Calculated properties

the Bethe-Salpeter equation (on r2SCAN's bands) predicts that triclinic Cu8B24S13 (P1) has a BSE binding energy of the lowest singlet exciton of 0.205 eV, an energy spacing from the lowest singlet exciton (S1) to the first nondark one of 68 meV and a singlet–triplet exchange splitting of the lowest exciton of 14.6 meV.

the Bethe-Salpeter equation (on r2SCAN's bands) predicts that orthorhombic RbIBr2 (Pnma) has a BSE binding energy of the lowest singlet exciton of 1.452 eV, an energy separation from S1 to the first bright excitonic state of 818 meV, an energy spacing from the lowest singlet exciton (S1) to the first nondark one of 13 meV, a total oscillator strength of the lowest bright exciton of 0.85 per nm³, a lowest bright exciton oscillator strength for optimally polarised light of 2.6 per nm³ and a singlet–triplet exchange splitting of the lowest exciton of 568.2 meV.

the Bethe-Salpeter equation (on r2SCAN's bands) gives Lu2O2S (P-3m1) a BSE binding energy of the lowest singlet exciton of 0.228 eV and an energy spacing from the lowest singlet exciton (S1) to the first nondark one of 117 meV.

the Bethe-Salpeter equation (on r2SCAN's bands) predicts that monoclinic TiMgLu2O6 (P2_1/c) (gap: HSE06) has a BSE binding energy of the lowest singlet exciton of 1.068 eV, an energy separation from S1 to the first bright excitonic state of 0.000 meV, a total oscillator strength of the lowest bright exciton of 0.26 per nm³, a lowest bright exciton oscillator strength for optimally polarised light of 0.8 per nm³ and a singlet–triplet exchange splitting of the lowest exciton of 201.3 meV.

the Bethe-Salpeter equation (on r2SCAN's bands) predicts that double perovskite InLiK2F6 has a BSE binding energy of the lowest singlet exciton of 2.170 eV, an energy separation from S1 to the first bright excitonic state of 434 meV, a total oscillator strength of the lowest bright exciton of 6.04 per nm³ and a singlet–triplet exchange splitting of the lowest exciton of 470.0 meV.

the Bethe-Salpeter equation (on r2SCAN's bands) predicts that double perovskite NbInBa2O6 has a BSE binding energy of the lowest singlet exciton of 1.061 eV, an energy separation from S1 to the first bright excitonic state of 498 meV, an energy spacing from the lowest singlet exciton (S1) to the first nondark one of 498 meV, a total oscillator strength of the lowest bright exciton of 2.66 per nm³, a lowest bright exciton oscillator strength for optimally polarised light of 2.7 per nm³ and a singlet–triplet exchange splitting of the lowest exciton of 266.5 meV.

the Bethe-Salpeter equation (on r2SCAN's bands) gives triclinic LiB4F13 (P1) (gap: HSE06) a BSE binding energy of the lowest singlet exciton of 2.314 eV, an energy separation from S1 to the first bright excitonic state of 544 meV, a total oscillator strength of the lowest bright exciton of 0.67 per nm³, a lowest bright exciton oscillator strength for optimally polarised light of 2.0 per nm³ and a singlet–triplet exchange splitting of the lowest exciton of 151.8 meV.

the Bethe-Salpeter equation (on r2SCAN's bands) predicts that trigonal Li2SiF6 (P-31m) has a BSE binding energy of the lowest singlet exciton of 2.290 eV, an energy separation from S1 to the first bright excitonic state of 312 meV, a total oscillator strength of the lowest bright exciton of 5.08 per nm³, a lowest bright exciton oscillator strength for optimally polarised light of 15.2 per nm³ and a singlet–triplet exchange splitting of the lowest exciton of 421.6 meV.

the Bethe-Salpeter equation (on r2SCAN's bands) predicts that scheelite WSrO4 has a BSE binding energy of the lowest singlet exciton of 2.009 eV, an energy separation from S1 to the first bright excitonic state of 400 meV, a total oscillator strength of the lowest bright exciton of 0.44 per nm³, a lowest bright exciton oscillator strength for optimally polarised light of 1.3 per nm³ and a singlet–triplet exchange splitting of the lowest exciton of 260.9 meV.

the Bethe-Salpeter equation (on r2SCAN's bands) predicts that wurtzite BeO (P63mc) has a BSE binding energy of the lowest singlet exciton of 0.741 eV, an energy separation from S1 to the first bright excitonic state of 0.000 meV, an energy spacing from the lowest singlet exciton (S1) to the first nondark one of 0.000 meV, a total oscillator strength of the lowest bright exciton of 6.74 per nm³ and a lowest bright exciton oscillator strength for optimally polarised light of 20.2 per nm³. In experiments on it, the exciton binding energy is 175 meV (wurtzite).

the Bethe-Salpeter equation (on r2SCAN's bands) predicts that monoclinic NbBO6Te (P2_1) has a BSE binding energy of the lowest singlet exciton of 1.196 eV, an energy separation from S1 to the first bright excitonic state of 570 meV and a singlet–triplet exchange splitting of the lowest exciton of 76.7 meV.

the Bethe-Salpeter equation (on r2SCAN's bands) gives normal spinel TiMg2O4 a BSE binding energy of the lowest singlet exciton of 1.927 eV, an energy separation from S1 to the first bright excitonic state of 129 meV, an energy spacing from the lowest singlet exciton (S1) to the first nondark one of 129 meV, a total oscillator strength of the lowest bright exciton of 1.36 per nm³, a lowest bright exciton oscillator strength for optimally polarised light of 1.4 per nm³ and a singlet–triplet exchange splitting of the lowest exciton of 255.9 meV.